## adsorbed Ni monomer at a type-B step (triangular microfacet) on Ag(111)
transition-state theory on PBEsol with r2SCAN+rVV10's prefactor results
remark: the same calculation in r2SCAN+rVV10 missed its lab check on barriers; the prefactor is assumed, and may be tenfold off; only a scale, as the barrier is under 3 kT
frequency per pathway of exchange descent at the step edge at 25 °C: 1.1e+11 s⁻¹
frequency per pathway of exchange descent at the step edge at 100 °C: 2e+11 s⁻¹
frequency per pathway of exchange descent at the step edge at 250 °C: 4e+11 s⁻¹
frequency per pathway of exchange descent at the step edge at 400 °C: 5.7e+11 s⁻¹

## a free-standing (001) film of 6 cation layers cut from tetragonal (P42/nmc) Hf0.5Zr0.5O2, indexed on a 3.6 × 3.6 × 5.2 Å cell, Hf and Zr in alternate planes, with 2 HCl taken up on each face per 26 Å² cell
HSE06 on r2SCAN+rVV10 geometries results
remark: not checked against measurements; the bare film is only metastable
ΔE_ads per HCl vs. the bare slab (exothermic if negative): -1.103 eV

## rutile TiO2 (#136), substitutional W impurity at the Ti site, total magnetization (μB): 0 for q = +2, 1 for q = +1
DFT-HSE06 results
remark: depends on the cell's size
transition level ε(+2/+1) measured from the VBM: 3.06 eV
transition level ε(+2/+1) measured down from the CBM: 0.36 eV

## amorphous Co50Ta50 (a-Co50Ta50), melt-quenched, spin-polarised run started ferromagnetic
DFT-PBEsol results
remark: a learned potential made the glass
N(EF): 0.98 states/(eV atom)

## an O vacancy with added 2 H near the interface of Al-doped HfO2/SiO2 on Si(001), 0.5 Å into the amorphous SiO2 from interface 2, the first interface of SiO2 with HfO2
DFT-r2SCAN results
remark: one site in one model; shallow levels aren't counted
Fermi-level-independent charge state within the band gap of Si: 0.00 e

## heavily doped GaP (F-43m) with 3.12% substitution of P by Te ([Te] = 7.7×10²⁰ cm⁻³), neutral dopants arranged periodically, fixed undoped r2SCAN cell, without spin-orbit interaction
TASK on r2SCAN geometries results
remark: the same calculation in HSE06 missed its lab check; the sampled k-points may miss some valleys
EF relative to the VB edge: 2.541 eV
optical m* for n-type carriers: 0.398 m0
Drude plasma frequency: 1.63 eV

## a-In2O3, O atom (bonded to 4 In; 3.31 Å from the defect) at an O vacancy with one H 2.1 Å away (charge -1; as H on metal; the missing O was bonded to 3 In; the metals nearest to the vacant site are In at 1.6 Å, In at 1.8 Å, In at 2.1 Å, In at 3.6 Å and In at 3.8 Å)
HSE06 on r2SCAN geometries results
remark: such values missed their lab check; a learned potential made the glass; it may ionize in a larger cell; metals trap two of the electrons, and in HSE06 such forms are almost never as stable as charge +1
¹⁷O quadrupole coupling constant (C_Q): -1.95 MHz

## a free-standing (010) film of 6 cation layers cut from polar orthorhombic (Pca21) ZrO2, polar axis c, 2×1 cell, bare, doped with 2 Y for Zr and 1 O vacancy per 54 Å² cell, dopants in the second cation layer
LDA on r2SCAN+rVV10 geometries results
remark: not checked against measurements; the doped film is only metastable
E_sol (from bixbyite Y2O3, releasing m-ZrO2): -0.038 eV per Y
change in E_vac(dopant side) − E_vac(far side) due to doping: 0.28 eV

## CH2-bridged OSG (SiCOH) with CH2 at 25% of the bridging sites (modeled as Si32C16O48H32), reaction Si-C + HBr → Si-Br + H-C of one molecule with one Si-C bond, one bond chosen as representative, 1.84 Å long, coordination 3 O + 1 C at the attacked Si and 2 H + 2 Si at the leaving C, angles to the bond at that C 110°, 110°, 110°
transition-state theory on r2SCAN+rVV10 results
remark: not checked against measurements; the glass is a bond-switching model; may be several orders of magnitude too high; no tunnelling or back reaction
log10 of the reaction rate constant k in s⁻¹ at 25 °C, starting from the molecular precursor state beside the bond: -26.1
log10 of the rate in s⁻¹, normalized per bond, at the equilibrium gas loading for 1 bar and 25 °C: -26.2

## α-cristobalite SiO2(101) with 4.9 single silanols per nm², band of the O-H stretch of OH bonded to Y (one mode per cell) at the reacting site before the step Y-O-H* + HfCl4 → Y-O-HfCl3* + HCl (earlier: YCp3 binds at O-H and loses Cp as CpH, then H2O replaces the grafted group's Cp with OH, releasing CpH (twice)), 1.6 nm² cell
rev-vdW-DF2 results
remark: such values missed their lab check in r2SCAN+rVV10; one OH had gained or lost an atom beforehand, which the equation doesn't show
harmonic vibrational wavenumber ν̃: 3800 1/cm

## monoclinic HfO2 (#14), Ta-Si pair (Ta_{Hf}–Si_{Hf}), charge 0, spin 1/2, about C1 symmetry, nucleus: O with 3 Hf at 2.06 to 2.14 Å, 2.72 Å from the atom with the most spin
r2SCAN on HSE06 geometries results
remark: in a test radical the isotropic part was over 25% off the all-electron value
isotropic hyperfine parameter a for ¹⁷O: -35.2 MHz
uniaxial hyperfine constant b of the oxygen-17 nucleus (A∥ = a + 2b): -3.28 MHz

## GaN(0001), with OH on three in four of the top Ga atoms and H2O on the rest, C atom (in C2H6Al; bonded to 3 H and Al; one of 2 alike) of the adsorbed product of the step O-H* + AlMe3 → O-AlMe2* + CH4, coverage 0.95 per nm²
r2SCAN+rVV10 results
remark: the slab has an unscreened polarization field; the surface is metastable, as it has a lower form; the product may have lower forms
shortest C–H bond: 1.09 angstrom
maximum C–H bond length: 1.10 angstrom
C–Al bond length: 1.96 angstrom
vertical position with respect to the top non-H surface atom prior to adsorption: 2.5 angstrom

## K-doped perovskite SrZrO3 with 1 V_O (2 K_Sr per 8 f.u.), lowest-energy configuration found, zero stress, space group Pm
HSE06 on r2SCAN+rVV10 geometries results
remark: not checked against measurements
computed VBM–CBM gap: 4.32 eV

## Pca2_1 HfO2:(Y,Ge) with 12.5% Y and 6.25% Ge on the cation sublattice and 3.12% charge-compensating V_O on the O sublattice, fully relaxed Hf26Y4Ge2O62 supercell, one special quasi-random structure
DFT (LDA) results
remark: not checked against measurements
average high-frequency dielectric constant ε∞: 4.96

## silver interstitial in amorphous Si2N2O, total charge +1, sample mean over the set of cells
DFT-r2SCAN results
remark: a learned potential made the glass; the guest binds to a flaw of the glass in some cells
Bader charge of silver (Ag) at the beginning of the diffusion hop: 0.66 e
net spin moment at the initial site of the migration path: 0.0 μ_B
distance from Ag to its nearest atom at the start of migration: 2.29 angstrom
distortion energy of the amorphous matrix in the initial state of migration: 0.28 eV

## InAs(110) clean surface, reaction H2Se(g) → SeH* + H* (dissociative adsorption; SeH goes to the In atom and H to the As atom) at two bonded surface atoms (bare In and bare As), 1.57 nm² supercell
r2SCAN+rVV10 results
remark: not checked against measurements
E_ads before reaction (negative = bound): -0.84 eV
reaction energy relative to the separated reactants: -1.07 eV